Calculated properties

crystal, symmetry, system, theory, remark, result
Cu, Fm-3m, "(001) surface, 10.9 Å film", PBE, -, mean distance to the closest neighbouring atom 2.554 Å; film thickness (nucleus to nucleus) 9.045 Å; shortest interatomic distance 2.542 Å
MgSiP2 (magnesium silicon diphosphide), "R-3m, No. 166", "(10-10) surface plane, 4.1 Å thick layer", PBE, -, mean distance to the closest neighbouring atom 2.396 Å; film thickness (nucleus to nucleus) 4.426 Å; shortest interatomic distance 2.256 Å
tantalum tungsten sulfide TaWS4, "Cm, No. 8", "sheet, 1L", PBE+D3(BJ), -, mean distance to the closest neighbouring atom 2.427 Å; z_max − z_min of the atomic positions 3.145 Å; a 3.245 Å; lattice constant b 5.631 Å
1T-stannic selenide, -, "sheet, 2-layer stack", PBE+D3(BJ), -, mean distance to the closest neighbouring atom 2.729 Å; z_max − z_min of the atomic positions 9.203 Å; average interlayer distance d 6.007 Å
vanadium tin sulfide VSn2S6, "C2/m, No. 12", "sheet, 2-layer stack", PBE+D3(BJ), -, mean distance to the closest neighbouring atom 2.451 Å; z_max − z_min of the atomic positions 8.917 Å; average interlayer distance d 5.654 Å
Sc-Al compound Sc2Al, -, "(10-10) film, t ≈ 13 Å, outermost Sc atoms replaced with Zr", PBEsol, -, mean distance to the closest neighbouring atom 2.841 Å; z_max − z_min of the atomic positions 11.09 Å; substituent–host NN distance in the slab 2.725 Å
Pt3Hg, Pm-3m, "(111) surface, 9.2 Å film", r2SCAN, -, mean distance to the closest neighbouring atom 2.791 Å; film thickness (nucleus to nucleus) 7.723 Å; shortest interatomic distance 2.769 Å
NiO, Fm-3m, "(110) surface, 8.7 Å film", PBEsol, doubtful, mean distance to the closest neighbouring atom 1.990 Å; film thickness (nucleus to nucleus) 7.171 Å; shortest interatomic distance 1.902 Å
ordered ZnSe0.2Te0.8, "R3m, No. 160", "(11-20) surface plane, 8.5 Å thick layer", r2SCAN, -, mean distance to the closest neighbouring atom 2.542 Å; film thickness (nucleus to nucleus) 6.963 Å; shortest interatomic distance 2.386 Å
Pd2GeSi, Pmc21, "(010) surface, 6.3 Å film", PBE, -, mean distance to the closest neighbouring atom 2.441 Å; film thickness (nucleus to nucleus) 5.111 Å; shortest interatomic distance 2.364 Å
ordered Sb2Se1.5S1.5, "P2/m, No. 10", "sheet, 2-layer stack", PBE+D3(BJ), -, mean distance to the closest neighbouring atom 2.740 Å; z_max − z_min of the atomic positions 16.06 Å; average interlayer distance d 9.268 Å
GaAlSb2, R3m, "(11-20) surface, 8.7 Å film", PBEsol, -, mean distance to the closest neighbouring atom 2.648 Å; film thickness (nucleus to nucleus) 7.180 Å; shortest interatomic distance 2.629 Å
α-argentic fluoride, -, "sheet, 2-layer stack", r²SCAN+D3(BJ), -, mean distance to the closest neighbouring atom 2.062 Å; z_max − z_min of the atomic positions 4.277 Å; average interlayer distance d 2.882 Å
Ga3PAsSb, "P3m1, No. 156", "(11-20) surface plane, 8.0 Å thick layer", LDA, -, mean distance to the closest neighbouring atom 2.403 Å; film thickness (nucleus to nucleus) 7.146 Å; shortest interatomic distance 2.302 Å
MnP-type PdSi, Pnma, "(100) surface, 5.6 Å film", PBE, -, mean distance to the closest neighbouring atom 2.419 Å; film thickness (nucleus to nucleus) 4.504 Å; shortest interatomic distance 2.417 Å
titanium tin selenide TiSnSe4, "P2/m, No. 10", "sheet, 2-layer stack", PBE+D3(BJ), -, mean distance to the closest neighbouring atom 2.591 Å; z_max − z_min of the atomic positions 9.197 Å; average interlayer distance d 6.009 Å
InSbSeTe2, R3m, "sheet, 3 layers", rev-vdW-DF2, -, mean distance to the closest neighbouring atom 2.949 Å; z_max − z_min of the atomic positions 26.52 Å; average interlayer distance d 9.838 Å
gallium aluminum phosphide GaAl2P3, "P3m1, No. 156", "(11-20) surface plane, 5.8 Å thick layer", PBEsol, -, mean distance to the closest neighbouring atom 2.339 Å; film thickness (nucleus to nucleus) 4.263 Å; shortest interatomic distance 2.317 Å
cubic caesium hexafluoroaluminate, "Fm-3m, No. 225", "(110) surface plane, 9.8 Å thick layer", r2SCAN, -, mean distance to the closest neighbouring atom 2.161 Å; film thickness (nucleus to nucleus) 8.759 Å; shortest interatomic distance 1.784 Å
Al3N2P, "Imm2, No. 44", "(100) surface plane, 5.0 Å thick layer", PBE, -, mean distance to the closest neighbouring atom 1.930 Å; film thickness (nucleus to nucleus) 4.266 Å; shortest interatomic distance 1.820 Å
Hf2ZrCN2, P-3m1, "(10-10) surface, 8.4 Å film", PBE, -, mean distance to the closest neighbouring atom 2.140 Å; film thickness (nucleus to nucleus) 7.084 Å; shortest interatomic distance 2.030 Å
merenskyite (palladium ditelluride), -, "(10-10) surface plane, 17.5 Å thick layer", PBEsol, -, mean distance to the closest neighbouring atom 2.657 Å; film thickness (nucleus to nucleus) 16.08 Å; shortest interatomic distance 2.643 Å
CdPb, P-6m2, "(11-20) surface, 5.1 Å film", PBEsol, -, mean distance to the closest neighbouring atom 3.063 Å; film thickness (nucleus to nucleus) 3.195 Å; shortest interatomic distance 2.933 Å
SiC (carborundum), "R-3m, No. 166", "(11-20) surface plane, 9.2 Å thick layer", LDA, -, mean distance to the closest neighbouring atom 1.678 Å; film thickness (nucleus to nucleus) 7.678 Å; shortest interatomic distance 1.350 Å